Calculated properties

DFT-PBEsol predicts that the (100) surface of YPt3P in I4mm, No. 107 (7.9 Å thick) has a work function φ of 4.19 eV.
HSEsol gives a two-dimensional structure of Te2Se in R3m, No. 160 (2-layer-thick film) a calculated minimum direct energy gap of 0.948 eV and a hole effective mass (harmonic mean over directions) of 0.748 m_e.